First-principles data

1. the gas-phase silylation Cu(iPr-amd) + SiH4 → Cu(SiH3) + HiPr-amd, HiPr-amd: N,N'-diisopropylacetamidine, iPr-amd: N,N'-diisopropylacetamidinate: ωB97M-V//ωB97X-D3(BJ) (remark: not checked against measurements) reaction Gibbs energy Δ$_r$G at 100 °C and 1 bar -17.9 kJ mol⁻¹, reaction Gibbs energy Δ$_r$G at 200 °C and 1 bar -21.6 kJ mol⁻¹, reaction Gibbs energy Δ$_r$G at 300 °C and 1 bar -25.3 kJ mol⁻¹, reaction Gibbs energy Δ$_r$G at 400 °C and 1 bar -29.0 kJ mol⁻¹